Computed values

## ZrKRbF6 (space group P312, No. 149)
DFT-PBEsol results
remark: doubtful
directionally averaged hole effective mass (harmonic mean): 5.959 m0